{"compound": "In3P2As", "space_group": "Pmm2", "system": "neutral In-on-As antisite, 24-atom cell, from the pure elements", "method": "PBEsol", "E_form [eV]": 2.14}
{"compound": "ordered Hf1.5Ti0.5CN", "space_group": "#99", "system": "neutral C-on-N antisite defect (next to 5 Hf and 1 Ti), 32-atom supercell, referenced to the pure elements", "method": "r2SCAN+SOC", "remark": "doubtful: it includes the strain energy of another functional's geometry", "E_form [eV]": 1.51}